* Y2CdP2Br2 (space group No. 160), -1.5% biaxial strain parallel to (0001): r2SCAN meta-GGA strain energy 4.082 meV/atom, average in-plane stress (tensile positive) -1.432 GPa
* T-phase silver niobate, -1% biaxial strain parallel to (001): MACE-MPA-0 (machine-learned potential) strain energy 2.396 meV/atom, average in-plane stress (tensile positive) -3.064 GPa
* Li2NiAlO4 (space group No. 12), +1.5% biaxial strain parallel to (001): PET-OMat-S (machine-learned potential) strain energy 2.935 meV/atom, average in-plane stress (tensile positive) 3.522 GPa
* 3C-germanium carbide, +3.6% uniaxial deformation along [111], cell otherwise fixed: GFN1-xTB (tight binding) strain energy 15.83 meV/atom, uniaxial normal stress (compression negative) 10.93 GPa
* Ge4P2BrCl, sheet, uniaxially strained in-plane by +3%, normal to a shortest lattice vector: PET-OMAD-S (machine-learned potential) strain energy 1.792 meV/atom, in-plane uniaxial stress (+ tensile, − compressive) 0.975 N/m
* TaPO5 (space group C2/c), -3.6% biaxial strain in the (100) plane, other dimensions held: r2SCAN meta-GGA strain energy 26.54 meV/atom, average in-plane stress (tensile positive) -9.303 GPa
* FeB-type manganese monoboride (space group No. 62), +3% biaxial strain parallel to (001): SevenNet-0 (machine-learned potential) strain energy 12.77 meV/atom, average in-plane stress (tensile positive) 8.187 GPa
* AuCuIn2Sn4 (space group No. 164), -1.6% biaxial strain parallel to (10-10): PET-OMat-S (machine-learned potential) strain energy 1.418 meV/atom, average in-plane stress (tensile positive) -0.500 GPa
* Ga4AlP5 (space group Cm), +2% biaxial strain in the (001) plane, other dimensions held: GFN1-xTB (tight binding) strain energy 8.627 meV/atom, average in-plane stress (tensile positive) 2.960 GPa
* BN (space group F-43m), -1.5% biaxial strain in the (111) plane: r2SCAN meta-GGA strain energy 9.713 meV/atom, average in-plane stress (tensile positive) -17.41 GPa
* CdHgTe2 (space group P-4m2), +2% biaxial strain in the (100) plane: DFT (PBE) strain energy 4.948 meV/atom, average in-plane stress (tensile positive) 1.087 GPa
* Cs2ZnBr4 (cesium tetrabromozincate) (space group No. 62), +1% [010] uniaxial strain: PET-MAD-S 1.6 (machine-learned potential) strain energy 0.226 meV/atom, uniaxial normal stress (compression negative) 0.180 GPa
* Ru2CoNiSi8 (space group Cm), -1% uniaxial strain along [010]: PET-OMat-S (machine-learned potential) strain energy 0.673 meV/atom, uniaxial normal stress (compression negative) -1.538 GPa
* O3-sodium cobalt oxide (space group No. 166), -3% [0001] uniaxial strain: PET-MAD-S 1.6 (machine-learned potential) strain energy 5.742 meV/atom, uniaxial normal stress (compression negative) -6.723 GPa
* ordered Hf0.75Zr0.25O2 (space group No. 115), (100) biaxial strain, ε_∥ = -1.5%, ε_⊥ = 0: DFT (PBE) strain energy 6.672 meV/atom, average in-plane stress (tensile positive) -6.154 GPa
* Hf2ZrS6 (space group R-3), +2% biaxial strain in the (0001) plane, other dimensions held: PBE+D3(BJ) strain energy 8.492 meV/atom, average in-plane stress (tensile positive) 3.142 GPa